## monoclinic zirconium dioxide (space group P21/c), Ga_{Zr}–Ga_{Zr} pair, most favourable atomic arrangement for each defect charge
HSE06 results
remark: not checked against measurements
ΔE^f (q = -2, E_F = E_v, hydrostatic, ΔV/V_0 = -1.5%): -24 meV
ΔE^f (q = -2, E_F = E_v, hydrostatic, ΔV/V_0 = +1.5%): 54 meV
change in defect formation energy at -2% biaxial strain in the (001) plane for charge state -2, with the Fermi level at the VBM: -267 meV
change in defect formation energy at +2% biaxial strain in the (001) plane for charge state -2, with the Fermi level at the VBM: 166 meV
change in defect formation energy at -1% strain under uniaxial stress along [100], charge state -2, Fermi level at the VBM: 41 meV
change in defect formation energy at +1% strain under uniaxial stress along [100], charge state -2, Fermi level at the VBM: -35 meV

## polar orthorhombic hafnia (space group Pca21), Y_{Hf}–H_{i} pair, most favourable atomic arrangement for each defect charge
HSE06 results
remark: the supercell may bias an open shell's anisotropy; not checked against measurements
ΔE^f (q = +1, E_F = E_v, hydrostatic, ΔV/V_0 = -1.5%): 181 meV
ΔE^f (q = +1, E_F = E_v, hydrostatic, ΔV/V_0 = +1.5%): -182 meV
change in defect formation energy at -2% biaxial strain in the (001) plane for charge state +1, with the Fermi level at the VBM: 316 meV
change in defect formation energy at +2% biaxial strain in the (001) plane for charge state +1, with the Fermi level at the VBM: -279 meV
change in defect formation energy at -1% strain under uniaxial stress along [100], charge state +1, Fermi level at the VBM: 23 meV
change in defect formation energy at +1% strain under uniaxial stress along [100], charge state +1, Fermi level at the VBM: -25 meV

## α-Al2O3 (space group R-3c), Ge on Al's site next to Zn on Al's site, in its lowest form at each charge
HSE06 results
remark: the pair may not be bound; not checked against measurements
ΔE^f (q = -2, E_F = E_v, hydrostatic, ΔV/V_0 = -1.5%): 450 meV
ΔE^f (q = -2, E_F = E_v, hydrostatic, ΔV/V_0 = +1.5%): -442 meV
change in defect formation energy at -2% biaxial strain in the (001) plane for charge state -2, with the Fermi level at the VBM: 1028 meV
change in defect formation energy at +2% biaxial strain in the (001) plane for charge state -2, with the Fermi level at the VBM: -1449 meV
strain-induced shift in formation energy for the lowest-energy defect orientation, uniaxial stress along [100], -1% strain, q = -2, E_F = E_VBM: 156 meV
strain-induced shift in formation energy for the lowest-energy defect orientation, uniaxial stress along [100], +1% strain, q = -2, E_F = E_VBM: -292 meV